Simulation summary

At the r2SCAN meta-GGA level, a Cd_{Pd} center in Hf2PdCu2 in #127 (1 in every 6 substituted) shows an energy of substitution of 0.90 eV.

At the BEEF-vdW level, an I_{S} center (site 6 of 7) in W4S7Te in #6 (1 in every 28 substituted) (remark: doubtful: it includes the strain energy of another functional's geometry) shows an energy of substitution of 2.56 eV.

According to r2SCAN meta-GGA, an Au_{Ni} center in Hf2ZrNi in #123 (1 in every 8 substituted) has an energy of substitution of -0.10 eV.

At the r2SCAN meta-GGA level, MgSc2Hf(10-10) in #166 (3.7-Å-thick slab) (remark: doubtful: a label or description may not fit the structure that was computed) shows a geometric slab thickness excluding atomic radii of 3.475 Å.

At the r2SCAN meta-GGA level, Ti5Se4(001) in #87 (5.1-Å-thick slab) shows a mean distance to the closest neighbouring atom of 2.510 Å, a geometric slab thickness excluding atomic radii of 3.798 Å and a minimum interatomic distance of 2.499 Å.

At the DFT (PBEsol) level, a Sb_{Si} center in LiInSi2O6 clinopyroxene (1 in every 8 substituted) (remark: doubtful) shows an energy of substitution of 6.21 eV.

According to r2SCAN meta-GGA, a Nb_{Ta} center in wolframite-type scandium tantalate in #13 (1 in every 4 substituted) has a cell length a of 4.810 Å, a b of 5.689 Å, a lattice parameter c of 5.107 Å, an average nearest-neighbor distance at the 6-coordinate dopant site of 2.009 Å and a per-atom volume change ΔV/V0 of -0.006 %.

According to MS1, an In_{As}[0] center (site 2 of 2) in In3P2As in #6 (24-site supercell, all Δμ = 0 relative to the elemental phases) (remark: doubtful: it includes the strain energy of another functional's geometry) has a defect formation enthalpy ΔHf of 2.18 eV.

According to r2SCAN meta-GGA, SrPb2Zr3F18 in Immm has a Pb–neighbour distance averaged over the 6 closest atoms of 2.450 Å.

At the vdW-DF level, a S_{Se} center (next to 1 Cd, 2 Hg and 1 Zn) in Cd2HgZn3Se6 in #8 (1 in every 18 substituted) (remark: doubtful: it includes the strain energy of another functional's geometry) shows an energy of substitution of -0.32 eV.

At the r2SCAN meta-GGA level, Cs2ScAgF6 in #225 shows a calculated energy gap of 4.16 eV.

At the HSE06 hybrid DFT level, Sr5Se4Te(100) in #87 (19.9-Å-thick slab) shows a specific surface energy of 0.50 J/m².

According to PBEsol+D3(BJ), NaLiCa2In2F12 in #143 (remark: doubtful: it includes the strain energy of another functional's geometry) has a ΔH_mix relative to NaCaInF6 (P3) and LiCaInF6 (P3) of 2.786 meV atom⁻¹.

According to DFT (PBEsol), Ni2AuAgSn4 in #12 has a volume per atom of 19.3 Å^3/atom.

According to DFT (PBEsol), Fe2Co2Pd in #139 has a lowest zone-center optical phonon frequency (negative if imaginary) of 132.6 cm-1.

According to HSE06 hybrid DFT, Ti3Ru(010) in #63 (13.3-Å-thick slab) has a calculated energy gap of 0.00 eV.

According to EAM (force field), Ta4Pd in Fmmm (remark: doubtful: it relaxed to a cell whose proportions differ from the given one's by over 8%) has a volume per atom of 17.7 Å^3/atom.

At the HSE06 hybrid DFT level, a Si_{C} center in MgHf2C in #160 (1 in every 7 substituted) shows a density of states within about 0.4 eV of the Fermi energy of 0.463 states/eV per atom.

According to r2SCAN meta-GGA, a V_{P}[0] center (site 1 of 4) in In5AlP4Sb2 in #156 (36-site supercell, all Δμ = 0 relative to the elemental phases) (remark: doubtful) has a defect formation enthalpy ΔHf of 2.17 eV.

At the r2SCAN meta-GGA level, the (010) surface of RbKN4 in C2/m (6.7 Å film) shows a density of states within about 0.2 eV of the Fermi energy of 0.676 states/eV per atom.

According to PBEsol+D3, Ga2BN2P(100) in #44 (9.6-Å-thick slab) has a calculated energy gap of 1.58 eV.

According to r2SCAN+D4, a free-standing 2D crystal of ZnPSeS2 in #12 (number of layers: 1) has a valence band maximum below the vacuum level of 6.10 eV.

According to r2SCAN+SOC, HgSn3SbAs(001) in #11 (8.9-Å-thick slab) (remark: doubtful: it includes the strain energy of another functional's geometry) has a specific surface energy of 0.36 J/m².

At the r2SCAN meta-GGA level, an Al_{Si} center in Sc5SiTe4 in #87 (1 in every 4 substituted) shows a density of states within about 0.4 eV of the Fermi energy of 0.514 states/eV per atom.